Formula, Case, Theory, Remark, ⁶⁷Zn C_Q [MHz]
"InGaZnO4 (amorphous, low density, 5.24 g/cm³)", "Zn atom (bonded to 4 O; 3.10 Å from the defect) at an O vacancy holding two H (charge +2; as one H on metal and a hydroxyl; the missing O was bonded to 2 Ga and 1 Zn; nearest metals Ga at 1.8 Å, Zn at 2.0 Å, Ga at 2.7 Å, Zn at 3.1 Å and Zn at 3.6 Å)", HSE06 on r2SCAN geometries, such values missed their lab check; a learned potential made the glass, 39.4